SiH(CH<sub>2</sub>CH<sub>3</sub>)<sub>2</sub>(CH<sub>3</sub>) + Zn(C<sub>2</sub>H<sub>5</sub>)<sub>2</sub> → SiH(CH<sub>2</sub>CH<sub>3</sub>)<sub>3</sub> + Zn(C<sub>2</sub>H<sub>5</sub>)(CH<sub>3</sub>) TS (ligand exchange, gas phase), singlet reaction channel by ωB97X-D3(BJ) => length of the developing zinc–carbon bond 2.23 Å, MBO of the forming Zn–C bond 0.43